BaGaSn2 (P4/nmm) by r²SCAN -> formation energy from the elements -0.4 eV atom⁻¹
Si3O4F4 (C2) by r²SCAN -> formation energy from the elements -3.2 eV atom⁻¹